Simulation summary

rVV10 gives Pb_{Ga}[0] (site 1 of 2) in Br6Ga2Pb (space group #146) (36-atom cell, from the pure elements) a formation energy of 0.50 eV.

TM predicts that H_{i}[0] in Cu3KNa2P2 (space group #166) (32-atom cell, from the pure elements) (remark: doubtful: it includes the strain energy of another functional's geometry) has a formation energy of 0.65 eV.

LDA gives a neutral In-on-Cu antisite in Cu4InSb (space group F-43m) (24-atom cell, from the pure elements) (remark: doubtful) a formation energy of 0.44 eV.

r2SCAN+D4 predicts that Ba_{La}[0] in BaLa2Se3 (space group #164) (24-atom cell, from the pure elements) has a formation energy of 0.10 eV.

PBEsol gives a neutral Ti-on-Ge antisite (site 2 of 2) in HfTiGe2O8 (space group Imm2) (24-atom cell, from the pure elements) a formation energy of -4.45 eV.

PET-OMAD-S (machine-learned potential) predicts that V_{Cu}[0] in Cu3Ta4 (space group #191) (28-atom cell, Cu-rich) has a formation energy of 1.91 eV.

PBEsol predicts that Mo_{W}[0] (site 2 of 2) in MoSi8W3 (space group #123) (48-atom cell, from the pure elements) has a formation energy of -0.48 eV.

LDA predicts that a neutral Hg-on-Sn antisite in HgSnS (space group P-1) (36-atom cell, from the pure elements) (remark: doubtful: it includes the strain energy of another functional's geometry) has a formation energy of 0.57 eV.

r²SCAN gives a neutral Th vacancy in ThOs2 (space group Fd-3m) (24-atom cell, Os-rich) a formation energy of 2.36 eV.

r²SCAN gives V_{Rb}[0] in Ca2KRbSb2 (space group #99) (24-atom cell, from the pure elements) a formation energy of 2.44 eV.

SevenNet-0 (machine-learned potential) predicts that V_{S}[0] (site 1 of 3) in MoS3Te5W3 (space group #1) (24-atom cell, from the pure elements) (remark: doubtful: it includes the strain energy of another functional's geometry) has a formation energy of 2.77 eV.

r²SCAN gives a neutral O vacancy in rhombohedral KNbO3 (space group R3m) (35-atom cell, from the pure elements) a formation energy of 5.29 eV.

PBEsol predicts that a neutral In vacancy in Sr5Ag2In (space group Fmmm) (32-atom cell, from the pure elements) has a formation energy of 1.52 eV.

SevenNet-0 (machine-learned potential) gives B_{i}[0] in Ba2La4O2Sb3 (space group #139) (33-atom cell, from the pure elements) a formation energy of 2.30 eV.

r2SCAN+D3(BJ) predicts that Se_{Te}[0] (site 1 of 2) in Nb2SSeTe2 (space group #156) (24-atom cell, from the pure elements) (remark: doubtful: the cells may differ in a second way, such as a distortion that only some of them made, so their differences needn't come from the stated change) has a formation energy of -0.86 eV.

LDA gives Au_{Ag}[0] (6-fold site) in Ag3AuS2 (space group #15) (24-atom cell, from the pure elements) (remark: doubtful: it includes the strain energy of another functional's geometry) a formation energy of 0.14 eV.

r2SCAN+SOC predicts that Se_{i}[0] in In3SbSe2 (space group #139) (30-atom cell, from the pure elements) (remark: doubtful: it includes the strain energy of another functional's geometry) has a formation energy of 1.54 eV.

PBEsol predicts that V_{Bi}[0] (site 1 of 2) in Bi2KO6Sb (space group #146) (40-atom cell, from the pure elements) has a formation energy of 4.94 eV.

PBEsol predicts that V_{Zr}[0] (site 1 of 2) in C5Nb2WZr2 (space group #8) (30-atom cell, from the pure elements) has a formation energy of 6.87 eV.

r2SCAN+rVV10 gives Ir_{Rh}[0] in Ir3Rh3Ti2 (space group #187) (24-atom cell, from the pure elements) a formation energy of -0.10 eV.

HSE06 gives a neutral Ti vacancy (site 3 of 3) in Cr2Ti3NbN6 (space group P3m1) (48-atom cell, from the pure elements) (remark: doubtful: it includes the strain energy of another functional's geometry) a formation energy of 3.11 eV.

rSCAN predicts that Pd_{Ta}[0] in AuPd9Ta2 (space group #123) (24-atom cell, from the pure elements) (remark: doubtful: it includes the strain energy of another functional's geometry) has a formation energy of 2.00 eV.

MACE-MPA-0 (machine-learned potential) predicts that V_{Ta}[0] in Ni3Ta (space group #194) (24-atom cell, Ni-rich) has a formation energy of 1.49 eV.

HSE06 gives V_{Se}[0] (site 2 of 2) in MgSc5Se6 (space group #12) (36-atom cell, from the pure elements) (remark: doubtful: it includes the strain energy of another functional's geometry) a formation energy of 3.56 eV.